Simulation summary

crystal & symmetry & case & functional & remark & result \\
\hline
Hf3S2Se2Te2 & - & neutral Te vacancy in a sheet, 27-atom cell, from the pure elements & PBEsol & - & defect formation energy 2.32 eV \\
tetragonal indium lithium oxide InLiO & P4/mmm & (110)-oriented surface, 6.4 Å film & MACE-MPA-0 (machine-learned potential) & - & surface energy σ 0.59 J m⁻² \\
orthorhombic BiSbSe3 & Pnma & - & HSE06@PBE & - & theoretical electronic band gap 1.38 eV \\
YScAlN3 & C2/m & neutral Al-on-Sc antisite (site 2 of 2), 36-atom cell, from the pure elements & MACE-MPA-0 (machine-learned potential) & - & defect formation energy 1.80 eV \\
monoclinic magnesium zinc oxide Mg3Zn5O8 & Cm & neutral oxygen vacancy (site 4 of 6), 32-atom cell, from the pure elements & MACE-MPA-0+D3(BJ) (machine-learned potential) & - & defect formation energy 4.42 eV \\
Hf2NbC3 & Immm & - & PBEsol & - & E_f -0.92 eV/atom \\
3R-CaSi2 & R-3m & (11-20) surface, 3.8 Å film & PBEsol & - & DOS within ~0.2 eV of EF 0.378 states/eV per atom \\
TaWO4 & P-6m2 & V substituting for Ta, 1 in 4 & r2SCAN & doubtful: it includes the strain energy of another functional's geometry & substitutional energy -0.47 eV \\
rhombohedral scandium indium oxide ScInO3 & R3c & - & PBE & doubtful: it includes the strain energy of another functional's geometry & E_f -2.51 eV/atom \\
tetragonal hafnium tin oxide Hf3SnO8 & I-42m & - & PBEsol & doubtful: it includes the strain energy of another functional's geometry & ΔH_mix relative to HfO2 (P42/nmc) and SnO2 (P42/nmc) -7.846 meV per atom \\
hexagonal indium sulfide InS & P6_3/mmc & isolated sheet, 3 layers & LDA & - & CBM depth below vacuum 5.07 eV \\
monoclinic HfPtSSe3 & Pm & - & MACE-MPA-0+D3(BJ) (machine-learned potential) & - & lowest zone-centre optic mode frequency (negative when imaginary) 61.62 cm^-1 \\